| Crystal | Case | Theory | Remark | Result |
|---|---|---|---|---|
| amorphous gallium-zinc oxide (1:1 Ga:Zn) | Ga atom (bonded to 4 O; 3.14 Å from the defect) at an O vacancy with one H 2.5 Å away (charge -1; as H on metal; the missing O was bonded to 1 Ga and 2 Zn; the metals nearest to the vacant site are Ga at 1.6 Å, Zn at 1.7 Å, Zn at 2.2 Å, Ga at 2.9 Å and Ga at 3.3 Å) | HSE06 on r2SCAN geometries | such values missed their lab check; a learned potential made the glass; metals trap two of the electrons | gallium-71 quadrupolar coupling C_Q 20.3 MHz |
| a shorted capacitor of wurtzite Al0.75Y0.25N (0001) between Ta-ended TaC(111) electrodes | 8 cation planes thick, ordered alloy with zigzag chains of the rarer cation, rock-salt TaC strained to fit the film, abrupt single-domain model | LDA on r2SCAN+rVV10 geometries | not checked against measurements; the electrode is strained by up to 6.2% | E_⊥ in the film (normal to the film plane, negative if opposing P) 1.4 MV/cm |